First-principles data

the reaction ScI3* → ScI2* + I* on Al/Sc-terminated Al3Sc(111) precovered with 3.4 CH3CH(CH2)CH3 per nm², 1.16 nm² cell
functional: rev-vdW-DF2
remark: this method missed its lab check on clean surfaces' barriers; the barrier may be too high, as the path starts above the reactants' lowest state; the saddle has no imaginary mode on a rigid slab; the layer rearranges into a higher form than its reference, and a lower one may exist
energy of the transition state less that on the clean surface, both relative to the gas: 2.13 eV

alpha-cristobalite SiO₂ (101) surface carrying 4.9 × 10¹⁴ single silanols/cm², band of the O-H stretch of OH bonded to Hf and Si (one mode per cell) at the reacting site before the step O-Hf(OMe)3* + H2S → O-Hf(OMe)2(SH)* + MeOH (earlier: Hf(OMe)4 monomer binds at O-H and loses OMe as MeOH), 1.6 nm² cell
functional: rev-vdW-DF2
mean length of the stretching bonds: 0.980 Å

InGaZnO₄ (amorphous), In atom (neighbours O at 2.09, 2.15, 2.18, 2.20, 2.23 and 2.30 Å; nearest metal Ga at 3.01 Å; 2.77 Å from the defect) at interstitial H (charge +1; as a hydroxyl; nearest metals Ga at 2.5 Å, Ga at 2.5 Å, In at 2.8 Å, In at 2.8 Å and Ga at 3.2 Å)
functional: LAK ΔSCF on r2SCAN geometries
remark: not checked against measurements; a learned potential made the glass; includes a lasting rearrangement of the glass; without the cell's charged background, about 0.2 eV higher per unit of positive charge
core-level In 3d binding-energy shift (relative to its element's mean in the defect-free film): -0.14 eV

interstitial carbon close to the interface of SiO₂ with the (112̄0) face of 4H-SiC, 4.6 Å into the amorphous SiO2 from interface 2, bonded to 1 O + 1 Si at charge +2, bonded to 1 O + 2 Si at charge -2
functional: HSE06
remark: one site in one model; includes a wider rearrangement of the stack; its rebonding leaves an atom further out short of a bond; not converged with the cell's size; this method missed its lab check; includes rebonding
mass-weighted displacement ΔQ between the charge states (+2/0): 10.2 amu^½ Å

β-Ga₂O₃, N-for-O substitution, threefold (two tetrahedral Ga neighbors) O site, charge +1, N relaxed off the site
functional: r2SCAN + T-matrix
remark: not checked against measurements; the defect's scattering is probably a little low; a charged defect's resonance can depend on the cell's size
lowest resonant phonon-scattering frequency (sharp or broad, from the scattering phase shifts): 4.1 THz

the reaction cyclo[CH2CH2CHCHCH2CHCHCH]* → cyclo[CH2CH2CHCHCHCHCHCH]* + H* on Al/Cu-terminated η2-CuAl(001) (axes b < c < a)
functional: harmonic transition-state theory on rev-vdW-DF2
remark: this method missed its lab check on barriers
log10 of the forward rate constant in s⁻¹ (200 °C): 5.4
log10 of the forward rate constant in s⁻¹ (300 °C): 6.8
log10 of the forward rate constant in s⁻¹ (400 °C): 7.9
log10 of the backward rate constant in s⁻¹ (300 °C, per site at unit coverages): 4.6

wurtzite AlN (P63mc), Cr on Al's site, net spin 2 μB at charge +1 and 3 μB at charge 0
functional: DD-r2SCAN
transition level above valence band (+1/0): 2.75 eV
transition level below conduction band (+1/0): 3.89 eV

bare Rh(111), C atom (bonded to H, 2 C and Ru; C-C 1.49 to 1.50 Å, C-Ru 2.16 Å) of intact adsorbed RuCp2, coverage 1.01 per nm²
functional: PBEsol ΔSCF on r2SCAN+rVV10 geometries
remark: not checked against measurements; partly dissociated, with a bond stretched by over 18%; at best metastable, as a reacted form is lower
core-level C 1s binding-energy shift (relative to C bonded to H, 2 C and Ru in gaseous RuCp2, after adding the adsorbate-free surface's work function): -1.10 eV

formation of Si(OH)₄ and GeF₃(OH) from H₂O and Si(OH)₃(OGeF₃) in aqueous solution, undissociated molecules at 1 mol/L in pure water, no explicit solvent
functional: LC-ωPBE-D3(BJ)/SMD//B3LYP-D4
remark: checked against only a few measurements
Gibbs energy of reaction at 25 °C: -8.7 kJ/mol

atomic nickel adsorbed on suspended monolayer 2H-MoS₂ subjected to 4% equibiaxial tension
functional: r2SCAN+rVV10
remark: not checked against measurements
binding energy of the free neutral atom to the sheet (positive if bound): 3.44 eV

clean anatase-TiO₂(101), reaction H2O → OH* + H* (dissociative adsorption), 1.16 nm² cell
functional: HSE06-D3(BJ)//r2SCAN+rVV10
theoretical gap of the thin slab with its surface states (before the step): 4.04 eV
highest occupied level of the slab (before the step, relative to vacuum): -8.58 eV
lowest unoccupied level of the slab (before the step, relative to vacuum): -4.55 eV
theoretical gap of the thin slab with its surface states (at the transition state): 3.97 eV
theoretical gap of the thin slab with its surface states (with the products adsorbed): 4.03 eV

amorphous indium gallium zinc oxide with an atomic ratio of In:Ga:Zn = 1:1:2, O atom (of a hydroxyl; neighbours Ga at 2.07 Å (which has 5 O), In at 2.12 Å (4 O); H at 0.979 Å; 0.98 Å from the defect) at interstitial H (charge +1; as a hydroxyl; nearest metals Ga at 2.5 Å, In at 2.6 Å, In at 2.7 Å, Ga at 2.9 Å and Zn at 3.0 Å)
functional: r²SCAN
remark: not checked against measurements; a learned potential made the glass; without the cell's charged background, about 0.2 eV higher per unit of positive charge; with the core hole its sign may differ
initial-state O 1s binding-energy shift (relative to its element's mean in the defect-free film): 0.81 eV
initial-state O 1s binding-energy shift (relative to the same atom without the defect): 1.07 eV

bixbyite In₂O₃, vacancy-Mg pair (V_O–Mg_In), on the In site with 6 O neighbours at a mean 2.19 Å, net spin 1 μB at charge +2 and 0 μB at charge +1, in a metastable form at charge +1
functional: HSE06 + one-dimensional multiphonon theory
remark: other routes probably dominate; such values missed their lab check badly, and real capture can be far faster
direct multiphonon capture cross-section at 300 K (electron capture at charge +2): 3.2e-16 cm²
direct multiphonon capture cross-section at 150 K (electron capture at charge +2): 1.1e-16 cm²
direct multiphonon capture cross-section at 450 K (electron capture at charge +2): 6.2e-16 cm²
direct multiphonon capture coefficient at 300 K (electron capture at charge +2): 7.9e-09 cm³/s
activation energy of the capture cross-section near 300 K (electron capture at charge +2): 0.05 eV

bare W(110), C atom (bonded to 3 H and C) of intact adsorbed Pt(MeCp)Me3, coverage 0.88 per nm²
functional: r2SCAN ΔSCF on r2SCAN+rVV10 geometries
remark: its lab check passed, but had no case like this; partly dissociated, with a bond stretched by over 18%; at best metastable, as a reacted form is lower
core-level C 1s binding energy (from the Fermi level, calibrated to one measured line): 284.85 eV

A-La₂O₃, Zr-Si pair (Zr_La–Si_La), charge +2, C1 but nearly Cs symmetry
functional: PBEsol at r2SCAN's lattice
mean distance from Si to 4 O neighbours (for the defect's Si): 1.670 Å

aqueous half-reaction [Cu(HO2)(H2O2)(O2)(H2O)] + H2O + e⁻ ⇌ [Cu(HO2)3(H2O)2]⁻, ligand, in any protonation state: peroxide
functional: ωB97M-V/SMD//B3LYP-D4 with 12 explicit outer waters
remark: the method's mean absolute error on like measurements is 0.19 V; a ligand is largely a radical, so the oxidation state is only formal; a species may have a lower form; a species often fell apart among outer waters
standard reduction potential vs SHE: 1.01 V